Computed values

hydroxylated anatase TiO2(001), with 4.7 terminal OH per nm², surface Ti atom (bonded to 5 O, and to Cl of the adsorbate; 1.6 Å below the adsorbate-free surface's top heavy atom; one of 2 alike) beside intact adsorbed Si(nPr)Cl3, coverage 0.78 per nm²; r2SCAN on r2SCAN+rVV10 geometries (remark: the real surface's full reconstruction is left out); Bader atomic charge q(Ti) in the electronic ground state: 2.29 e; Bader charge on Ti in the core-hole state, including the charge of the hole: 2.07 e; spread of the Ti 2p3/2 initial-state shifts across like atoms (highest minus lowest): 0.33 eV